ordered W0.5Mo0.5GeSi in C2/m / DFT-PBE / atomic volume: 14.5 Å3/atom